Calculated properties

compound, symmetry, system, theory, energy relative to the unstrained cell [meV/atom], "mean in-plane stress, positive in tension [GPa]"
Li14 Mn2 O9, P-3, +2% isotropic strain within the (0001) plane, rigid-ion Morse (force field), 3.368, 2.741